r2SCAN+rVV10 predicts that MnPdTe6 (R-3) has an electrons per atom (filled shells, Mn 3d) of 5.7, a band centre from the Fermi level (filled shells, Mn 3d) of -3.03 eV, an electrons per atom (filled shells, Pd 4d) of 9.2, a band centre from the Fermi level (filled shells, Pd 4d) of -3.80 eV, an electrons per atom (filled shells, Te 5s) of 1.9 and a band centre from the Fermi level (filled shells, Te 5s) of -11.50 eV.
DFT (r2SCAN) gives intermetallic Sc2Pd3In2 (No. 166) an electrons per atom (filled shells, Sc 3d) of 1.7, a band centre from the Fermi level (filled shells, Sc 3d) of -2.61 eV, an electrons per atom (filled shells, Pd 4d) of 9.3, a band centre from the Fermi level (filled shells, Pd 4d) of -3.78 eV, an electrons per atom (filled shells, In 5s) of 1.1 and a band centre from the Fermi level (filled shells, In 5s) of -6.26 eV.
r2SCAN+rVV10 shifted to the HSE06 gap predicts that C7H11N3O (No. 11) has a refractive index at long wavelengths of 1.64, an electronic permittivity of 2.71, a refractive index at 589 nm of 1.67, a birefringence at long wavelengths of 0.295, a birefringence at 589 nm of 0.314 and a Abbe number of 44.
DFT (r2SCAN) predicts that MnCu3 (I4/mmm) has a unscreened plasma energy of free electrons of 7.03 eV, a least unscreened plasma energy over polarisations of 6.98 eV, a lowest plasmon of 11.10 eV, a plasmonic quality −ε1/ε2 at 633 nm of 0.36, a sunlight absorbed by an opaque piece of 34 % and a daylight through a 10 nm film of 36 %.
r2SCAN+rVV10 predicts that C14H12MnN2O4S (No. 2) has a mean spins with what they induce (Mn) of 5 μB.
DFT (r2SCAN) gives strontium platinum zinc arsenide (Sr2Pt3ZnAs4) (No. 115) a states at Fermi level with spin-orbit coupling of 0.26 per eV per atom.
DFT (r2SCAN) predicts that intermetallic CaZr4Ir5 (No. 123) has a mean Bader charge (Ca) of 1.34 e, a mean Bader charge (Zr) of 1.75 e and a mean Bader charge (Ir) of -1.67 e.
DFT (r2SCAN) gives scandium nickel rhodium silicide (ScNiRhSi2) (No. 119) a states at the Fermi level per eV per atom of its element (Sc 3d) of 0.79, a states at the Fermi level per eV per atom of its element (Ni 3d) of 0.63, a states at the Fermi level per eV per atom of its element (Rh 4d) of 0.60 and a states at the Fermi level per eV per atom of its element (Si 3p) of 0.30.